compound  case  method  remark  result
non-crystalline In-Ga oxide of metal composition In:Ga = 2:1  In atom (bonded to 5 O; 2.88 Å from the defect) at interstitial H (charge +1; as a hydroxyl; nearest metals In at 2.6 Å, In at 2.6 Å, In at 2.9 Å, In at 3.2 Å and Ga at 3.4 Å)  HSE06 on r2SCAN geometries  such values missed their lab check, which had only other elements; a learned potential made the glass  ¹¹⁵In nuclear quadrupole coupling constant (C_Q) -435 MHz
InGaZnO4 in the amorphous phase  In atom (with a share of the trapped electrons; neighbours O at 2.11, 2.11, 2.13 and 2.28 Å; nearest metal In at 3.11 Å; 2.1 Å from the defect) at an O vacancy (charge 0; the missing O was bonded to 2 In, 1 Ga and 1 Zn; nearest metals In at 1.9 Å, Zn at 2.0 Å, Ga at 2.0 Å, In at 2.1 Å and Zn at 3.3 Å)  LAK on r2SCAN geometries  such values missed their lab check, which had only other elements; a learned potential made the glass  ¹¹⁵In nuclear quadrupole coupling constant (C_Q) -204 MHz; asymmetry parameter of the nuclear quadrupole interaction 0.16
amorphous oxide with a metal composition of In:Ga:Zn = 1:4:1  In atom (bonded to 5 O; to 6 O without the defect; 2.55 Å from the defect) at an O vacancy (charge 0; the missing O was bonded to 1 In and 2 Ga; nearest metals Ga at 1.3 Å, Ga at 1.7 Å, In at 2.5 Å, Ga at 3.1 Å and Ga at 3.4 Å)  LAK on r2SCAN geometries  such values missed their lab check, which had only other elements; a learned potential made the glass  ¹¹⁵In nuclear quadrupole coupling constant (C_Q) 265 MHz
amorphous oxide with a metal composition of In:Ga:Zn = 4:2:3  In atom (bonded to 6 O; 2.92 Å from the defect) at interstitial H (charge -1; as H on metal; nearest metals Zn at 1.6 Å, In at 2.1 Å, In at 2.9 Å, In at 3.0 Å and In at 3.1 Å)  r2SCAN  such values missed their lab check, which had only other elements; a learned potential made the glass; usually not the lowest form at this charge  ¹¹⁵In nuclear quadrupole coupling constant (C_Q) -123 MHz; asymmetry parameter of the nuclear quadrupole interaction 0.77
amorphous oxide with a metal composition of In:Ga:Zn = 2:1:1  In atom (neighbours O at 2.05, 2.14, 2.17, 2.32, 2.42 and 2.42 Å; nearest metal Zn at 3.19 Å; 2.65 Å from the defect) at interstitial H (charge +1; as a hydroxyl; nearest metals In at 2.6 Å, In at 2.7 Å, In at 2.7 Å, Zn at 2.8 Å and Ga at 3.2 Å)  r2SCAN  such values missed their lab check, which had only other elements; a learned potential made the glass  ¹¹⁵In nuclear quadrupole coupling constant (C_Q) -327 MHz; asymmetry parameter of the nuclear quadrupole interaction 0.65
amorphous oxide with a metal composition of In:Ga:Zn = 10:1:1  In atom (bonded to 5 O; to 6 O without the defect; 2.30 Å from the defect) at an O vacancy (charge 0; the missing O was bonded to 4 In; nearest metals In at 1.9 Å, In at 2.1 Å, In at 2.3 Å, In at 2.3 Å and In at 3.4 Å)  LAK on r2SCAN geometries  such values missed their lab check, which had only other elements; a learned potential made the glass  ¹¹⁵In nuclear quadrupole coupling constant (C_Q) 275 MHz
amorphous oxide with a metal composition of In:Ga:Zn = 2:1:2  In atom (bonded to 5 O; 3.92 Å from the defect) at interstitial H (charge -1; as H on metal; nearest metals Ga at 1.7 Å, In at 1.9 Å, In at 3.0 Å, Ga at 3.0 Å and In at 3.2 Å)  LAK on r2SCAN geometries  such values missed their lab check, which had only other elements; a learned potential made the glass; usually not the lowest form at this charge  ¹¹⁵In nuclear quadrupole coupling constant (C_Q) 257 MHz
non-crystalline In-Ga oxide of metal composition In:Ga = 1:1  In atom (bonded to 5 O; 2.71 Å from the defect) at interstitial H (charge -1; as H on metal; nearest metals In at 1.9 Å, In at 2.3 Å, In at 2.7 Å, In at 3.2 Å and Ga at 3.4 Å)  HSE06 on r2SCAN geometries  such values missed their lab check, which had only other elements; a learned potential made the glass; usually not the lowest form at this charge  ¹¹⁵In nuclear quadrupole coupling constant (C_Q) 247 MHz
In2O3 in the amorphous phase  In atom (bonded to 5 O; 3.91 Å from the defect) at interstitial H (charge -1; as a hydroxyl; nearest metals In at 2.6 Å, In at 2.6 Å, In at 2.8 Å, In at 2.9 Å and In at 3.0 Å)  LAK on r2SCAN geometries  such values missed their lab check, which had only other elements; a learned potential made the glass; it may ionize in a larger cell; metals trap two of the electrons, and in HSE06 such forms are almost never as stable as charge +1; includes a lasting rearrangement of the glass  ¹¹⁵In nuclear quadrupole coupling constant (C_Q) -214 MHz
non-crystalline In-Zn oxide of metal composition In:Zn = 5:1  In atom (bonded to 5 O at 2.00 to 2.24 Å), defect-free, melt-quenched sample 2  r2SCAN  such values missed their lab check, which had only other elements; a learned potential made the glass  ¹¹⁵In nuclear quadrupole coupling constant (C_Q) -216 MHz; asymmetry parameter of the nuclear quadrupole interaction 0.49
amorphous oxide with a metal composition of In:Ga:Zn = 3:1:2  In atom (bonded to 5 O; 2.53 Å from the defect) at an O vacancy holding one H (charge +1; as H on metal; the missing O was bonded to 3 In and 1 Zn; nearest metals Zn at 1.8 Å, In at 2.1 Å, In at 2.5 Å, In at 2.6 Å and Zn at 3.6 Å)  r2SCAN  such values missed their lab check, which had only other elements; a learned potential made the glass  ¹¹⁵In nuclear quadrupole coupling constant (C_Q) -161 MHz; asymmetry parameter of the nuclear quadrupole interaction 0.78
amorphous In-Ga-Zn oxide (In:Ga:Zn = 3:1:1)  In atom (bonded to 5 O; 2.63 Å from the defect) at interstitial H (charge +1; as a hydroxyl; nearest metals Ga at 2.6 Å, In at 2.6 Å, In at 2.6 Å, In at 3.0 Å and Zn at 3.2 Å)  HSE06 on r2SCAN geometries  such values missed their lab check, which had only other elements; a learned potential made the glass  ¹¹⁵In nuclear quadrupole coupling constant (C_Q) 255 MHz
amorphous oxide with a metal composition of In:Ga:Zn = 3:2:1  In atom (bonded to 5 O; to 6 O without the defect; 2.38 Å from the defect) at an O vacancy (charge +2; the missing O was bonded to 4 In; nearest metals In at 2.4 Å, In at 2.6 Å, In at 2.6 Å, In at 2.7 Å and Ga at 3.8 Å)  r2SCAN  such values missed their lab check, which had only other elements; a learned potential made the glass  ¹¹⁵In nuclear quadrupole coupling constant (C_Q) 251 MHz; asymmetry parameter of the nuclear quadrupole interaction 0.28
amorphous In-Zn oxide (In:Zn = 2:1)  In atom (with a share of the trapped electrons; neighbours O at 2.15, 2.18 and 2.36 Å; H at 1.99 Å; nearest metal Zn at 2.87 Å; 1.85 Å from the defect) at an O vacancy holding one H (charge -1; as H on metal; the missing O was bonded to 3 In and 1 Zn; nearest metals In at 1.8 Å, In at 2.0 Å, Zn at 2.1 Å, In at 3.2 Å and In at 3.4 Å)  r2SCAN  such values missed their lab check, which had only other elements; a learned potential made the glass; it may ionize in a larger cell; metals trap two of the electrons, and in HSE06 such forms are almost never as stable as charge +1; includes a lasting rearrangement of the glass; the sign means little, as η is near 1  ¹¹⁵In nuclear quadrupole coupling constant (C_Q) -173 MHz; asymmetry parameter of the nuclear quadrupole interaction 0.90
amorphous In-Ga-Zn oxide (In:Ga:Zn = 1:2:1)  In atom (bonded to 5 O at 2.06 to 2.25 Å), defect-free, quenched sample 3  r2SCAN  such values missed their lab check, which had only other elements; a learned potential made the glass  ¹¹⁵In nuclear quadrupole coupling constant (C_Q) -300 MHz; asymmetry parameter of the nuclear quadrupole interaction 0.24
amorphous oxide with a metal composition of In:Ga:Zn = 1:3:6  In atom (bonded to 4 O; 3.65 Å from the defect) at an O vacancy holding one H (charge -1; as H on metal; the missing O was bonded to 2 Ga and 2 Zn; nearest metals Ga at 1.3 Å, Zn at 1.8 Å, Zn at 2.0 Å, Zn at 3.1 Å and Ga at 3.6 Å)  r2SCAN  such values missed their lab check, which had only other elements; a learned potential made the glass; metals trap two of the electrons, and in HSE06 such forms are almost never as stable as charge +1; includes a lasting rearrangement of the glass  ¹¹⁵In nuclear quadrupole coupling constant (C_Q) -225 MHz; asymmetry parameter of the nuclear quadrupole interaction 0.81
amorphous oxide with a metal composition of In:Ga:Zn = 2:2:1  In atom (bonded to 6 O; 2.45 Å from the defect) at interstitial H (charge -1; as a hydroxyl; nearest metals Ga at 2.4 Å, In at 2.4 Å, Zn at 2.5 Å, Zn at 2.7 Å and In at 3.1 Å)  r2SCAN  such values missed their lab check, which had only other elements; a learned potential made the glass; metals trap two of the electrons, and in HSE06 such forms are almost never as stable as charge +1; includes a lasting rearrangement of the glass  ¹¹⁵In nuclear quadrupole coupling constant (C_Q) 198 MHz; asymmetry parameter of the nuclear quadrupole interaction 0.16
amorphous oxide with a metal composition of In:Ga:Zn = 4:1:1  In atom (bonded to 5 O at 2.09 to 2.24 Å), defect-free, melt-quenched sample 4  r2SCAN with semicore states  such values missed their lab check, which had only other elements; a learned potential made the glass  ¹¹⁵In nuclear quadrupole coupling constant (C_Q) 209 MHz
amorphous oxide with a metal composition of In:Ga:Zn = 5:1:3  In atom (bonded to 5 O; to 6 O without the defect; 3.94 Å from the defect) at interstitial H (charge +1; as a hydroxyl; nearest metals Ga at 2.4 Å, Zn at 2.5 Å, Zn at 2.6 Å, Zn at 3.1 Å and Ga at 3.2 Å)  LAK on r2SCAN geometries  such values missed their lab check, which had only other elements; a learned potential made the glass; includes a lasting rearrangement of the glass  ¹¹⁵In nuclear quadrupole coupling constant (C_Q) -208 MHz